Calculated properties

β-Si3N4(0001) with 6.0 NH2 and 6.0 NH per nm², band of the antisymmetric deformation of CH3 bonded to O (4 modes per cell) at the reacting site after the step N-H* + SiPh(OMe)3 → N-SiPh(OMe)2* + MeOH, 1.5 nm² cell; r²SCAN+rVV10 (remark: such values missed their lab check in r2SCAN+rVV10; the product may have lower forms); intensity-weighted mean harmonic frequency: 1482 1/cm; harmonic freq. (deuterated, H → D): 1068 1/cm
Q³ α-cristobalite SiO2(101) surface (4.9 SiOH nm⁻²), band of the symmetric N-C stretch of CH3 bonded to N (2 modes per cell) at the reacting site after the step O-H* + HfCp(NMe2)3 → O-Hf(C5H5)(NMe2)2* + HNMe2, 1.6 nm² cell; DFT (PBEsol) (remark: such values missed their lab check in r2SCAN+rVV10; the product may have lower forms); intensity-weighted mean harmonic frequency: 938 1/cm